Calculated properties

GAM run on Ti5WRu6 (001) (space group Immm), 19.4 Å thick finished: work function = 4.25 eV
r2SCAN run on La2Zr2O5Te2 (space group I4/mmm) finished: volume = 21.2 Å³ per atom
PBEsol run on HfSSe, ultrathin sheet finished: ionization potential = 5.77 eV
PBEsol run on Ni2AlP (010) (space group P21/c), 8.2 Å thick finished: work function = 4.72 eV